Calculated properties

We ran DFT (r2SCAN) on ZnNa2H4 (Cmcm) and found that its enthalpy of formation is -0.2 eV atom⁻¹.

When NiCo3B4 (Pmm2) is calculated with DFT (r2SCAN), the enthalpy of formation is -0.3 eV atom⁻¹.

We ran HSEsol on Au3KS2 (P-3m1) and found that its atomic volume is 27 Å^3/atom.

When Sc2SnF8 (Cmcm) is calculated with r2SCAN+rVV10, the magnetic moment per atom is 0.0 μB/atom.